First-principles data

Compound	Space group	Method	Compression modulus [GPa]
ScBr2I	#12	PET-OMat-S+D3(BJ) (machine-learned potential)	16
Ba2Hf3O8	#12	SevenNet-0 (machine-learned potential)	95
SiGeBi2Te6	#157	MACE-MPA-0+D3(BJ) (machine-learned potential)	29
MoW4Al	#12	DFT (PBEsol)	264
Ti2TaNbSe8	#8	PET-OMAD-S (machine-learned potential)	47
VHg2Ga	#123	r2SCAN meta-GGA	110
Y4AlS6	#5	PET-MAD-S 1.6 (machine-learned potential)	52
SrInP	#129	DFT (PBEsol)	40